Task: estimate the DFT (PBEsol) result for Ti<sub>7</sub>C<sub>3</sub>N<sub>4</sub> in I4mm (+1% equibiaxial strain in (001)).
Answer: volume 9.7 Å³/atom

Task: estimate the GFN1-xTB (tight binding) result for B<sub>5</sub>AlP<sub>4</sub>As<sub>2</sub> in Cm.
Answer: bulk modulus 134 GPa

Task: estimate the DFT (PBEsol) result for TaNb3As2P2 in Cm (-1% biaxial strain in the (001) plane).
Answer: density of states within about 0.2 eV of the Fermi level 0.164 states/eV per atom, energy relative to the unstrained cell 3.141 meV/atom and mean in-plane stress, positive in tension -2.953 GPa

Q: What does DFT (r2SCAN) give for L12 Ni<sub>3</sub>Si (keeping the Ni<sub>3</sub>Ge lattice)?
A: The mean Fermi velocity is 1.645 10⁵ m/s and the largest spin moment on one atom is 0.020 μB.